Calculated properties

an antipolar Pbca Hf0.5Zr0.5O2 (001) slab in vacuum (6 cation layers) (indices based on a 10.0 × 5.2 × 5.1 Å unit cell, layered Hf/Zr ordering, 5 adsorbed H2O per face, 53 Å² surface cell) was studied in r2SCAN+rVV10 (remark: not checked against measurements), where its surface stress σs parallel to the 5.24 Å side of the cell (+ tensile, − compressive) equals -1.92 N/m, its surface stress perpendicular to the 5.24 Å cell edge (tensile positive) equals -0.81 N/m and its absolute shear surface stress along the 5.24 Å lattice vector equals 0.00 N/m.